Simulation summary

DFT-PBEsol gives the band of the bend of OH bonded to two Ir (mixed with the bend of CH bonded to two C and Ru; the higher in wavenumber of 2 such; one mode per cell) at the reacting site after the step RuCp2 → C10H9Ru* + H* (RuCp2 dissociates at a C-H bond of a ring) on Ir(111)-(2×2)-O (fcc hollow, 1/4 ML) (1.0 nm² surface cell) (remark: such values missed their lab check in r2SCAN+rVV10; the product may have lower forms) a harmonic frequency of 861 cm^-1.
r2SCAN+rVV10//rev-vdW-DF2 gives the reaction AlH3(N(CH3)3)* → AlH2(N(CH3)3)* + H* on Ru(0001) precovered with 1.3 hfac per nm² (1.59 nm² cell, hfac: hexafluoroacetylacetonate) (remark: the same calculation in rev-vdW-DF2 missed its lab check on clean surfaces' barriers; it may split as it lands) an Ea from the adsorbed reactant of 0.10 eV.
DFT-PBEsol predicts that the band of the Si-O stretch of O bonded to Hf and Si (mixed with the Hf-O stretch of O bonded to Hf and Si; one mode per cell) at the reacting site after the step O-SiMe3* + HfCl4 → O-HfCl3* + SiMe3Cl (earlier: SiMe3(NMe2) binds at O-H and loses NMe2 as HNMe2) on α-cristobalite SiO2(101) with 4.9 single silanols per nm² (1.6 nm² cell) (remark: not checked against measurements; the product may have lower forms) has an integrated IR absorption intensity per cell, polarised along the surface normal of 370 km/mol.
RPBE//rev-vdW-DF2 gives the reaction 5 MoH2Cp2(g) + 3 SiH4(g) → Mo5Si3(s) + 10 CpH(g) + 6 H2(g) (remark: this method missed its lab check, putting depositions too far uphill) a reaction energy (electronic) of -3.67 eV, a Gibbs reaction energy at 200 °C, all gases at 1 bar each of -9.20 eV, a Gibbs reaction energy at 300 °C, all gases at 1 bar each of -10.39 eV and a Gibbs reaction energy at 400 °C, all gases at 1 bar each of -11.56 eV.
PBE0-D3(BJ)/SMD//B3LYP-D4 predicts that cleavage of Si(C(CH3)3)(OH)2-OSiH3 at its Si-O bond by HF accompanied by H3O⁺ in water, as a cluster model for a low-k film or a silane monolayer (1 M pre-complexed etchant, +3 explicit H2O, associative route) (remark: this method missed its lab check) has a largest free energy barrier at 25 °C measured from the reactants or any preceding minimum of 79.0 kJ mol⁻¹ and a decadic logarithm of the Eyring–Polanyi rate per bond in s⁻¹ at 25 °C with the pre-formed etchant complex at 1 mol dm⁻³ of -1.1.
r2SCAN+rVV10 on rev-vdW-DF2 geometries gives an ordered monolayer of the sulfonic acid C12H26O3S (R-SO3H → RSO3* + ½ H2, R = dodecyl) on bare Ni(111) (3.21 molecules per nm², 1 per cell) (remark: this kind of calculation missed its lab check; such changes were mostly too negative) an overlayer-induced change in work function ΔW of 0.16 eV.
r2SCAN+rVV10 predicts that a free-standing (-111) slab of monoclinic (P21/c) Hf0.5Zr0.5O2 with 6 cation layers (Hf and Zr in alternate planes, 2×1 cell, bare, doped with 2 Y for Hf and 1 O vacancy per 88 Å² cell, dopants in the outermost cation layer) (remark: not checked against measurements) has an effective coordination number averaged over Y sites of 5.4, a mean yttrium bond length ⟨d⟩ of 2.255 angstrom, an average Bader charge of Y of 2.24 e, a distance between the two closest Y atoms of 3.91 angstrom, a shortest Y–vacancy distance d(Y–V_O) of 2.17 angstrom and a mean bond-vector change far from the dopant atoms of 0.01 angstrom.
r2SCAN+rVV10 gives the removal of one surface atom as HfF4(g) on initially clean amorphous HfO2 after adsorption of 15.1 HF/nm² (1.20 nm² supercell) (remark: not checked against measurements; a rebuilt layer, which a real surface needn't reach; an upper bound; one patch of a glass that a learned potential made) an energy cost of removal at the easiest site found, with any ligands abstracted from the surface of 3.97 eV.